initially bare (110)-oriented rutile SnO2 after a surface uptake of 0.8 × 10¹⁴ HCl/cm², simulation cell with a 1.29 nm² cross-section parallel to the surface
functional: r2SCAN+rVV10
remark: from a provisional projection; sensitive to the slab's thickness
Cl-Sn ICOHP (avg.), added Cl attached to 1 Sn: -5.08 eV
ICOBI bond index of the Cl–Sn bonds, averaged over added Cl with Sn coordination number 1: 0.67